solid Sc(C5Me5)2(CH2SiMe3) (CH2SiMe3 has SMILES C[Si](C)(C)[CH2-]) (molecular crystal in the P21/c structure, primitive cell of 4 formula units) was studied in rev-vdW-DF2 (remark: this method missed its lab check on differences between like compounds; this functional's sublimation energies depend on the pseudopotentials), where its E_sub (no ZPE or thermal corrections) equals 140.0 kJ mol⁻¹, its enthalpy of sublimation at 298 K, estimated as the static sublimation energy minus 2RT equals 135.1 kJ mol⁻¹, its cohesive energy of the crystal relative to unrelaxed molecules equals 146.4 kJ mol⁻¹ and its energy change on relaxing an isolated molecule from its crystal geometry equals -6.4 kJ mol⁻¹.
An In atom (bonded to 6 O at 2.08 to 2.27 Å) in amorphous In-Ga oxide (In:Ga = 2:1) (defect-free, quenched sample 2) was studied in HSE06 on r2SCAN geometries (remark: such values missed their lab check, which had only other elements; a learned potential made the glass), where its C_Q(¹¹⁵In) equals -201 MHz.
the Mo–Pb pair (neutral atoms, isolated) (lowest-energy state found, with respect to the isolated atoms) was studied in scalar-relativistic Hartree-Fock (remark: not checked against measurements; lacks spin-orbit coupling, which matters here), where its two-body interaction energy at 1.1 Å separation equals 196.9 eV, its two-body interaction energy at 1.2 Å separation equals 133.2 eV, its two-body interaction energy at 1.3 Å separation equals 91.95 eV, its two-body interaction energy at 1.4 Å separation equals 63.91 eV, its two-body interaction energy at 1.5 Å separation equals 44.39 eV and its two-body interaction energy at 1.6 Å separation equals 30.27 eV.
a single C adatom on bare β-Mo2N(001) was studied in rev-vdW-DF2 (remark: not checked against measurements), where its E_ad, free-atom reference (negative for exothermic adsorption) equals -8.139 eV.
the aqueous reaction H2O + As(OH)2(OAs(OH)2) → As(OH)3 + As(OH)3 (undissociated molecules at 1 mol/L in pure water, no explicit solvent) was studied in r2SCAN-D4/SMD//B3LYP-D4 (remark: checked against only a few measurements), where its reaction Gibbs energy Δ_rG at 25 °C equals -16.2 kJ mol⁻¹.
The oxygen-hydrogen pair (O_N–Hᵢ) in aluminum nitride (AlN) (Cs geometry, charge q = 0) was studied in RPBE at r2SCAN's lattice, where its mean separation of the defect's hydrogen atom from 2 neighbouring aluminum atoms equals 1.698 Å and its mean separation of the defect's oxygen atom from 2 neighbouring aluminum atoms equals 1.879 Å.
An O atom (neighbours Zn at 1.92 Å (which has 4 O), Zn at 1.95 Å (4 O), In at 2.09 Å (6 O); 3.96 Å from the defect) at an O vacancy (charge 0; the missing O was bonded to 2 In and 2 Zn; nearest metals In at 1.5 Å, Zn at 1.9 Å, In at 2.6 Å, Zn at 3.0 Å and Zn at 3.0 Å) in In-Zn-O in the amorphous phase (In:Zn at. ratio 1:2) was studied in LAK ΔSCF on r2SCAN geometries (remark: not checked against measurements; a learned potential made the glass), where its ΔE_B(O 1s) with respect to the pristine-film O average equals -0.68 eV.
Within ωB97M-V//r2SCAN+rVV10, Zr(NMe2)4 adsorbed on amorphous InGaZnO4 with 6.9 OH per nm² (coverage 0.86 per nm², intact) (remark: not checked against measurements; one small patch, and a learned potential made the glass; the surface is metastable, as it has a lower form; at best metastable, as a reacted form is lower in r2SCAN+rVV10) is found to have an adsorption energy, negative when adsorption is favourable of -2.74 eV.
Within r2SCAN+rVV10 on rescaled r2SCAN geometries, oxygen at an interstitial site in iridium silicide (IrSi) in Pnma, no. 62 (H₂O and H₂ partial pressures of 1 bar each, compound formation neglected) (remark: not checked against measurements) is found to have a log₁₀ solubility of O (O/host atomic ratio) at 100 °C of -34.0, a log₁₀ solubility of O (O/host atomic ratio) at 400 °C of -19.7 and a log₁₀ solubility of O (O/host atomic ratio) at 800 °C of -13.0.
Within DFT (r2SCAN), (Zn, Hf)-codoped w-AlN with Zn on 16.7% and Hf on 16.7% of cation sites ((0001) layer biaxially strained by -2%, one Al₃₂Zn₈Hf₈N₄₈ quasirandom cell, no configurational averaging) (remark: the same calculation in r2SCAN+rVV10 missed its lab check) is found to have a kt² of 6.7 %.
Within hybrid DFT (HSE06), oxygen replacing nitrogen in beta-Si₃N₄ in P6₃/m, no. 176 (charge -2, spin 1/2, on the N site with 3 Si at a mean 1.74 Å, about C1 symmetry, nucleus: Si with 3 N at 1.80 to 1.84 Å, 2.72 Å from the atom with the most spin) (remark: this charge is never the stable one) is found to have a N↑ − N↓ in the atom's Voronoi cell of 0.171 electrons, a l = 0 projected spin population in the atom's PAW sphere of -0.013 electrons, an atomic p spin population ρ_p (PAW sphere) of 0.027 electrons and a d-projected spin magnetization within the atom's PAW sphere of 0.031 electrons.
A free-standing (110) nanofilm (thickness 1.82 nm) of intermetallic NiAl in Pm3̄m, no. 221 (9 layers of atoms, upper face decorated with ordered fluorine adatoms (8.6 nm⁻²), J ∥ [001], T = 300 K) was studied in PBEsol on rescaled r2SCAN geometries (remark: not checked against measurements), where its width-normalised ballistic conductance for a chemical potential shift of -0.2 eV equals 19.5 G₀/nm, its width-normalised ballistic conductance for a chemical potential shift of -0.1 eV equals 20.8 G₀/nm, its width-normalised ballistic conductance for a chemical potential shift of +0.1 eV equals 21.0 G₀/nm and its width-normalised ballistic conductance for a chemical potential shift of +0.2 eV equals 20.2 G₀/nm.